DFT results

compound & system & method & static dielectric constant κ & experiment \\
\hline
zinc-blende GaN & [111] axis strained uniaxially by +2.25% & DFT (PBE) & 11.4 & unstrained GaN (zincblende, F-43m): static permittivity 9.3 \\